DFT results

When BaSeSO6 (space group R3) (ε_biax = +1.6% in the (0001) plane) is calculated with HSE06+D3, the lowest optical-branch frequency at the BZ center (negative for an imaginary mode) is 30.46 cm⁻¹.